DFT results

Within r2SCAN+DMFT at 600 K with a fixed double counting, Zr₂Nb₄Mn₁₂Ga₉C₉ [C2/m] (double counting: fixed, bands: r2scan, kelvin: 600) is found to have a relative DMFT spectral weight of the magnetic ions at the poorer gap edge (taken as 0 for no gap or a gap set by a wide band) of 0.00 %.

Within HSE06, BaFe₂S₄ [Fddd] is found to have a theoretical energy gap of 2.37 eV.

Within r2SCAN, WFeSi₂ [P4/nmm] is found to have a formation energy from the elements of -0.10 eV/atom.

Lu₂TaMnC₃ [Cm] was studied in r2SCAN, where its maximum local moment m_max equals 2.71 μB, its magnetic polarization J equals 0.00 T, its abs(P(E_F)) equals 0.00 % and its ferromagnetic stabilization energy relative to the lowest competing magnetic order equals -37 meV per magnetic atom.

Within r2SCAN, LuIn₃O₆ [C2] (no spin) is found to have a formation energy from the elements of -2.34 eV/atom.

Cs₂BaTiSe₅ [Pnma] was studied in HSE06, where its theoretical energy gap equals 2.17 eV.

SbAs [R3̄m] was studied in r2SCAN+D4, where its atomic volume equals 28.1 Å3/atom.

Within r2SCAN+rVV10, Sn₂SiO₄ [P4̄m2] is found to have a density of 4.35 g/cm³, a formation energy with respect to competing phases of 83 meV/atom and a cohesion energy of 5.37 eV/atom.